Computed values

Q: What does PET-OMAD-S (machine-learned potential) give for rhombohedral TaNb2Mo4 [R3m]?
A: The minimum optical phonon frequency ω_min at the Γ point (imaginary modes negative) is 30.83 1/cm.

Task: estimate the SOGGA11 result for trigonal Hf6PtSn [P-3].
Answer: mean density of states in a window of roughly ±0.4 eV centred on EF 0.809 states/eV per atom

Q: What does r2SCAN give for hexagonal ZrNiSi [P63mc]?
A: The volumetric mass density is 6.476 g cm⁻³, the ⟨dNN⟩ is 2.457 Å, the lattice constant a is 4.016 Å, the length of lattice vector c is 6.537 Å and the ⟨dNN⟩ (Ni site, 7-fold coordination) is 2.522 Å.

Q: What does PET-OMat-S (machine-learned potential) give for ZnCoAl4O8 [F-43m]?
A: The volume is 9.8 Å3/atom.

Q: What does rVV10 give for C8H9BrN2O3 [P-1]?
A: The calculated energy gap is 3.14 eV.

Task: estimate the BLYP result for tetragonal CsKOsO4 [I-4] (remark: without LO-TO splitting).
Answer: highest phonon wavenumber at q = 0 (without LO–TO splitting) 836 1/cm

Task: estimate the HSE06 result for C15 ZrCo2 [Fd-3m].
Answer: mean density of states in a window of roughly ±0.2 eV centred on EF 0.877 states/eV per atom

Q: What does SCAN+rVV10 give for monoclinic Pd4AgAu2 [C2/c] (remark: doubtful: it includes the strain energy of another functional's geometry)?
A: The formation energy is -0.08 eV atom⁻¹.

Task: estimate the r2SCAN result for tetragonal NaAgGaBO4 [I-4].
Answer: calculated energy gap 1.85 eV

Task: estimate the HLE16 result for monoclinic Rb2K2Zn2SiGe [Cm] (Cm ordering, 67% unlike pairs).
Answer: directional harmonic mean hole mass ⟨1/mh*⟩⁻¹ 1.665 m_0

Q: What does HSE06+D3 give for hexagonal antimony selenide bromide (SbSeBr) [P63mc]?
A: The volumetric mass density is 5.120 g cm⁻³, the ⟨dNN⟩ is 2.838 Å, the lattice constant a is 4.012 Å, the length of lattice vector c is 13.06 Å and the ⟨dNN⟩ (Sb site, 6-fold coordination) is 2.876 Å.
Experimentally, SbSeBr (Pnma) has a density of 5.57 g/cm³ (298 K, X-ray).

Task: estimate the r2SCAN result for hexagonal HgBeP [P63/mmc].
Answer: volume 17.9 Å3/atom

Q: What does LDA+SOC give for rhombohedral Co3Ni [R-3m] (-1.5% (0001) biaxial strain)?
A: The net magnetization is 1.29 μB/atom.

Task: estimate the r²SCAN0 result for SO2Cl2 [Fdd2].
Answer: calculated energy gap 6.67 eV

Q: What does EAM (force field) give for tetragonal Ti5Al3 [I4/mcm]?
A: The minimum optical phonon frequency ω_min at the Γ point (imaginary modes negative) is 35.50 1/cm.

Task: estimate the r2SCAN result for hexagonal Hf6RhSn2 [P-62m].
Answer: formation energy -0.50 eV atom⁻¹